Compound	Space group	Case	Functional	Remark	Result
CoWP	P-62m, No. 189	-	SOGGA	-	density of states within about 0.2 eV of the Fermi energy 0.662 states/eV per atom
Mg$_{4}$BaGe$_{2}$Si	P4/mmm, No. 123	-	LDA (VWN)+SOC	-	density of states within about 0.2 eV of the Fermi energy 0.194 states/eV per atom
Cd$_{3}$ZnBa	I4mm, No. 107	-	HISS	-	density of states within about 0.2 eV of the Fermi energy 0.596 states/eV per atom
PdNiSc$_{2}$	P4/mmm, No. 123	-	HISS	doubtful	density of states within about 0.2 eV of the Fermi energy 0.454 states/eV per atom
TiCrRu5Ir	Amm2	at 8 GPa	WC	-	density of states within about 0.2 eV of the Fermi energy 1.009 states/eV per atom
Al$_{3}$AuRu$_{2}$	P4/mmm, No. 123	-	r2SCAN	-	density of states within about 0.2 eV of the Fermi energy 0.208 states/eV per atom; direction-averaged Drude plasma frequency 5.290 eV; basal-plane Drude plasma energy ħω_p 5.746 eV; c-axis unscreened plasma energy 4.233 eV; (ρλ)_avg over directions 15.23 10⁻¹⁶ Ω m²; basal-plane resistivity scaling figure of merit (ρ$_{0λ}$) 12.69 10⁻¹⁶ Ω m²
CdHfSb	P4/nmm	-	PBEsol	-	density of states within about 0.2 eV of the Fermi energy 0.404 states/eV per atom; isotropic shear modulus μ (Hill approximation) 37.67 GPa; polycrystalline Young's modulus (Hill) 98.27 GPa; single-crystal elastic constant C11 110.8 GPa; single-crystal elastic constant C12 62.98 GPa; single-crystal elastic constant C13 61.72 GPa
WNb	Fd-3m, No. 227	-	HSE06	-	density of states within about 0.2 eV of the Fermi energy 0.637 states/eV per atom; mean Fermi velocity ⟨v$_{F}$⟩ 7.617 10⁵ m/s
InAuAg$_{2}$	P4/mmm, No. 123	-	PBEsol	-	density of states within about 0.2 eV of the Fermi energy 0.290 states/eV per atom; mean Fermi velocity ⟨v$_{F}$⟩ 12.02 10⁵ m/s; isotropic shear modulus μ (Hill approximation) 25.81 GPa; polycrystalline Young's modulus (Hill) 72.06 GPa; single-crystal elastic constant C11 137.0 GPa; single-crystal elastic constant C12 119.3 GPa
HfMnAu4	P4/mmm	at 16 GPa	r2SCAN	-	density of states within about 0.2 eV of the Fermi energy 0.354 states/eV per atom; near-E$_{F}$ spin polarization 12.40 %; largest on-site spin moment 4.181 μB
TaIr3Al2	P4/mmm	-	LDA	-	density of states within about 0.2 eV of the Fermi energy 0.256 states/eV per atom
TiWCoCu	Pmmm	+1% uniaxial strain along [001]	optB88-vdW	-	density of states within about 0.2 eV of the Fermi energy 0.921 states/eV per atom; mean Fermi velocity ⟨v$_{F}$⟩ 3.687 10⁵ m/s
Cu$_{3}$IrMg$_{4}$	P4/mmm, No. 123	-	r2SCAN+SOC	-	density of states within about 0.2 eV of the Fermi energy 0.385 states/eV per atom
Zr$_{2}$TiN	Immm, No. 71	on the lattice of HfZr2N	LAK	-	density of states within about 0.2 eV of the Fermi energy 0.522 states/eV per atom; mean Fermi velocity ⟨v$_{F}$⟩ 3.496 10⁵ m/s
W$_{5}$Ta	Cmmm, No. 65	-2.4% uniaxial strain along [001]	PBEsol	-	density of states within about 0.2 eV of the Fermi energy 0.368 states/eV per atom; strain energy per atom 10.90 meV atom⁻¹; σ$_{uniaxial}$ (tensile > 0) -9.222 GPa
Cd$_{2}$OTe	P3m1, No. 156	at 1 GPa	PBEsol	-	density of states within about 0.2 eV of the Fermi energy 0.260 states/eV per atom; mean Fermi velocity ⟨v$_{F}$⟩ 3.845 10⁵ m/s
Ru$_{3}$Ti	Pm-3m, No. 221	-	r2SCAN-L	-	density of states within about 0.2 eV of the Fermi energy 1.177 states/eV per atom; mean Fermi velocity ⟨v$_{F}$⟩ 4.279 10⁵ m/s
Al$_{3}$Rh	P6$_{3}$/mmc, No. 194	-	WC	-	density of states within about 0.2 eV of the Fermi energy 0.209 states/eV per atom
Ga3AlN2As2	P3m1	-	r2SCAN+rVV10	-	density of states within about 0.2 eV of the Fermi energy 0.101 states/eV per atom
PtRh$_{2}$Ir	I-4m2, No. 119	-	r2SCAN	-	density of states within about 0.2 eV of the Fermi energy 1.255 states/eV per atom; mean Fermi velocity ⟨v$_{F}$⟩ 4.326 10⁵ m/s
PdHf$_{2}$N	P6$_{3}$/mmc, No. 194	-	HISS	-	density of states within about 0.2 eV of the Fermi energy 0.475 states/eV per atom
Al4N2PSb	Pm	+0.5% uniaxial strain along [001]	LDA	-	density of states within about 0.2 eV of the Fermi energy 0.115 states/eV per atom; strain energy per atom 0.188 meV atom⁻¹; σ$_{uniaxial}$ (tensile > 0) 0.648 GPa
CoV	Pm-3m	-	r2SCAN+SOC	-	density of states within about 0.2 eV of the Fermi energy 0.512 states/eV per atom; largest on-site spin moment 1.517 μB; magnitude of the largest atomic orbital magnetic moment 0.042 μB
GaNiLa$_{2}$C	P4/mmm, No. 123	-	LDA	-	density of states within about 0.2 eV of the Fermi energy 0.922 states/eV per atom
Ti$_{2}$Hf$_{2}$O	P-3m1, No. 164	-	WC	-	density of states within about 0.2 eV of the Fermi energy 0.843 states/eV per atom
AlB2-type HfB2	P6/mmm	-3% uniaxial strain along [11-20]	TM	-	density of states within about 0.2 eV of the Fermi energy 0.090 states/eV per atom; strain energy per atom 17.55 meV atom⁻¹; σ$_{uniaxial}$ (tensile > 0) -19.61 GPa
ordered Ta$_{0.5}$Nb$_{2.5}$Ru	I4/mmm, No. 139	-	PBEsol+SOC	-	density of states within about 0.2 eV of the Fermi energy 0.624 states/eV per atom
WTiO$_{5}$	Amm2, No. 38	-	r2SCAN	-	density of states within about 0.2 eV of the Fermi energy 0.080 states/eV per atom
Al$_{2}$GaMn	I4/mmm, No. 139	-	LDA	-	density of states within about 0.2 eV of the Fermi energy 0.421 states/eV per atom; mean Fermi velocity ⟨v$_{F}$⟩ 3.644 10⁵ m/s; near-E$_{F}$ spin polarization 37.69 %; largest on-site spin moment 1.947 μB
NbTa2Mo3	Amm2	-	r2SCAN	-	density of states within about 0.2 eV of the Fermi energy 0.648 states/eV per atom; direction-averaged Drude plasma frequency 7.234 eV; (ρλ)_avg over directions 7.482 10⁻¹⁶ Ω m²
In$_{2}$RhPd	Fm-3m, No. 225	on the lattice of PdNiIn2	LDA	-	density of states within about 0.2 eV of the Fermi energy 0.495 states/eV per atom; mean Fermi velocity ⟨v$_{F}$⟩ 6.910 10⁵ m/s
tetragonal YC2	I4/mmm	-1% uniaxial strain along [110]	r2SCAN	-	density of states within about 0.2 eV of the Fermi energy 0.246 states/eV per atom; mean Fermi velocity ⟨v$_{F}$⟩ 9.518 10⁵ m/s; strain energy per atom 0.932 meV atom⁻¹; σ$_{uniaxial}$ (tensile > 0) -2.184 GPa